When HfGe [Cmcm] is calculated with r²SCAN, the density of states at the Fermi level is 0.30 per eV per atom.
When monoclinic Ag<sub>4</sub>AlF<sub>7</sub> [C2/m] is calculated with r²SCAN (remark: elastically unstable), the 11 component of the elastic stiffness tensor in Voigt notation is 64.0 GPa, the 12 component of the elastic stiffness tensor in Voigt notation is 62.0 GPa, the 13 component of the elastic stiffness tensor in Voigt notation is 45.7 GPa, the 22 component of the elastic stiffness tensor in Voigt notation is 144 GPa, the 23 component of the elastic stiffness tensor in Voigt notation is 68.2 GPa and the 33 component of the elastic stiffness tensor in Voigt notation is 64.8 GPa.
We ran r²SCAN on orthorhombic CrRu<sub>6</sub>Ga<sub>5</sub> [Cmmm] and found that its main component V<sub>zz</sub> of the EFG tensor at Cr is 0.47 ×10²¹ V/m², its quadrupole asymmetry parameter for chromium is 0.73, its magnitude of e²qQ/h at the Cr site is 1.69 MHz and its highest zero-field quadrupole resonance frequency of the Cr nuclei is 0.915 MHz.
When orthorhombic Y<sub>5</sub>Rh<sub>2</sub>Pt<sub>2</sub> [Cmce] is calculated with r²SCAN, the total DOS at the Fermi energy calculated with SOC is 0.51 per eV per atom and the atomisation energy per atom including spin-orbit effects is 5.56 eV/atom.
We ran r²SCAN on tetragonal Ti<sub>4</sub>Pd<sub>4</sub>Au [I4/mmm] and found that its net magnetization is 0.24 μ_B/atom.
We ran r²SCAN on tetragonal AgHgInF<sub>6</sub> [P4<sub>2</sub>nm] and found that its computed direct gap E<sub>g</sub>^dir is 0.76 eV and its computed energy gap including spin-orbit interaction is 0.59 eV.
We ran r²SCAN on orthorhombic Ti<sub>6</sub>Rh<sub>5</sub>Pt [Immm] and found that its average Bader volume of Ti is 9.7 Å^3, its average Bader volume of Rh is 19.6 Å^3 and its average Bader volume of Pt is 21.9 Å^3.
When monoclinic TiO(SeO<sub>4</sub>) [C2/c] is calculated with r²SCAN, the 44 component of the elastic stiffness tensor in Voigt notation is 52.4 GPa, the 55 component of the elastic stiffness tensor in Voigt notation is 35.9 GPa, the 66 component of the elastic stiffness tensor in Voigt notation is 47.6 GPa, the 15 component of the elastic stiffness tensor in Voigt notation is 30.5 GPa, the 25 component of the elastic stiffness tensor in Voigt notation is 35.2 GPa and the 35 component of the elastic stiffness tensor in Voigt notation is 26.0 GPa.